the reaction CH3CH(CH3)NCHCNCH(CH3)CH3* → CH3CH(CH3)NCCHNC(CH3)CH3* + H* on Co/Si-terminated CoSi(100); rev-vdW-DF2; C-H distance in the transition state (breaking bond) 1.72 Å; magnitude of the transition state's imaginary frequency (rigid slab) 525 cm-1; net Bader charge on the adsorbate in the transition state -1.55 e; zero-point correction to the forward barrier -0.14 eV
the reaction CCO* → C2* + O* on Mo(111); r²SCAN+rVV10//rev-vdW-DF2 (remark: the same calculation in rev-vdW-DF2 missed its lab check); activation barrier from the adsorbed reactant 0.64 eV
substrate-free HfO2 film 2 cation layers thick, cut parallel to the (110) plane of the tetragonal P42/nmc crystal, indices defined for lattice constants 3.6, 3.6, 5.2 Å, nothing adsorbed, not allowed to lower its symmetry; r²SCAN+rVV10 (remark: not checked against measurements; keeps its phase only while its symmetry is held); spacing between cation layers 1 and 2 (counted from the surface, mean of both faces) 2.608 Å
interstitial O in a non-crystalline In-Ga-Zn mixed oxide (In:Ga:Zn = 1:4:1 by moles of metal), at a site where it rests at charge 0 as a peroxide ion, with O bonded to Ga at 2.06 Å, In at 2.26 Å, Zn at 2.29 Å, and O bonded to Ga at 1.97 Å, In at 2.17 Å, Fermi level at the conduction band minimum, against ½O2; r2SCAN meta-GGA (remark: a learned potential made the glass; not checked against measurements, and a related check on crystals missed; one site in one model); formation energy (charge 0) 0.87 eV; formation energy (charge -2) -0.93 eV
hexagonal LaAuSn (space group P63mc), r2SCAN-relaxed structure; LAK (remark: its Fermi surface is small, so slight doping could change this greatly); mean Fermi velocity 4.66 ×10⁵ m/s
amorphous Al2O3 surface bearing 7.2 OH groups per nm², reaction MoCl5 → MoCl4* + Cl* at a full inhibitor layer of butyl(dimethylamino)dimethylsilane (bound by SiMe2(nBu)(NMe2) + H* → SiC6H15* + C2H7N; 2.7 per nm²), less one molecule per cell,, 1.11 nm² supercell; optB88-vdW//r²SCAN+rVV10 (remark: not checked against measurements; one patch of a glass that a learned potential made; the reference layer relaxed to a lower form; the slab has a lower form); reaction energy (from the separated reactants to the adsorbed products) -0.88 eV
the reaction Al(CH3)2(Cp)* → Al(CH3)2* + (Cp)* on Al-terminated RuAl(100); r²SCAN+rVV10//rev-vdW-DF2 (remark: this method puts whole depositions too far uphill); reaction energy (each species adsorbed separately) 0.13 eV
wurtzite GaN(0001) capacitor with N-terminated MoN(0001) electrodes under short-circuit boundary conditions, 8 cation layers thick, NiAs-type MoN strained to match the film, single domain with abrupt interfaces, layers numbered along the polarization direction; r²SCAN+rVV10 (remark: not checked against measurements; an electrode reconstructed); density of states at the Fermi level in cation plane 1 0.0062 per eV per cation; density of states at the Fermi level in cation plane 2 0.00073 per eV per cation; density of states at the Fermi level in cation plane 3 0.00014 per eV per cation; density of states at the Fermi level in cation plane 4 0.00016 per eV per cation; density of states at the Fermi level in cation plane 5 0.00055 per eV per cation; density of states at the Fermi level in cation plane 6 0.0021 per eV per cation
substitutional N at the O site in a-InGaZnO with In:Ga:Zn = 1:2:1, O site with Ga–O = 1.86 Å and In–O = 2.06, 2.16 Å before defect formation; HSE06 hybrid DFT (remark: a learned potential made the glass; not checked against measurements, and a related check on crystals missed; one site in one model; may include the glass's own relaxation); transition level above valence band (+1/-1) 1.81 eV
silicon (100) surface (2×1) whose dimers each carry one hydrogen atom and one NH2 group, with all the groups on the same side of the row, C atom (in C3H9Si; bonded to 3 H and Si; one of 3 alike) of the adsorbed product of the step N-H* + SiMe3(NMe2) → N-SiMe3* + HNMe2, θ = 0.85 nm⁻²; HSE06 ΔSCF on r²SCAN+rVV10 geometries (remark: its lab check passed, but had no case like this; the product may have lower forms); core-level C 1s binding energy (from the vacuum level of the adsorbate-free surface, calibrated to one measured line) 288.79 eV
the Σ17 (410)[001] symmetric tilt grain boundary in fcc Ag; r2SCAN meta-GGA; radius of the largest interstitial hole, to the nearest nucleus 2.34 Å
4H-SiC(0001) with all other sites capped by H, reaction SiH2(g) → SiH2* (addition to dangling bonds; the Si atom bridges the two sites) at two neighbouring top atoms (bare Si and bare Si), 0.98 nm² surface cell; r²SCAN+rVV10 (remark: this method missed its lab check on barriers; a spin crossing wasn't calculated; no saddle was found); activation barrier (from the start of the path) 0.00 eV
Sr-site-substituted SrTiO3 in the perovskite structure (1 Ba per 4 f.u.), (001) film at -2% biaxial strain, space group Cmm2, pseudocubic axes a ≤ b; r²SCAN+rVV10 (remark: not checked against measurements; for one orientation of the dopants; the cell is polar, so this may be a frozen ferroelectric's response; its symmetry isn't settled; omits the quantum motion that keeps real SrTiO3 non-polar; includes local shifts around the defects); ionic polarization from formal charges 22.7 μC/cm²
β-silicon nitride, pair made of a H interstitial defect and P on the Si site, M_tot = 0 μ_B at q = +2, M_tot = 1 μ_B at q = +1, metastable state at q = +1; DD-r²SCAN (remark: one charge is never the lowest (negative U); the pair isn't bound at some charges); mass-weighted displacement ΔQ between the charge states (+2/+1) 2.16 amu^½ Å; largest displacement of an atom between the charge states (+2/+1) 0.24 Å
single Rh adatom on a free-standing pristine 1H-MoTe2 monolayer, at the highest point of the minimum-energy path through the sheet; r²SCAN+rVV10; deformation energy of the sheet 2.76 eV
rhombohedral ZnInGaO4 (indium gallium zinc oxide) (space group R3m), Nb on the In site, ordered cell, q = +2, no phonon-electron scattering, isotropic average; r²SCAN + T-matrix and Boltzmann transport (remark: this method missed its lab check on dopants that give free carriers; the defect's scattering is probably a little low; the change in the bonds probably reaches beyond the atoms calculated; the real, disordered material conducts heat much less well); threshold defect concentration (lowering the lattice thermal conductivity at 300 K by 10%) 4.2e+19 cm⁻³